DFT results

[DD-PBE0 on HSE06 geometries] BN (F-43m), C on B's site next to Mg on B's site, charge -1, spin 1/2, about C1 symmetry (remark: this charge is never the stable one): integrated spin density summed over all B sites = 0.17 electrons, integrated spin density summed over all C sites = 0.56 electrons, integrated spin density summed over all Mg sites = 0.01 electrons, integrated spin density summed over all N sites = 0.27 electrons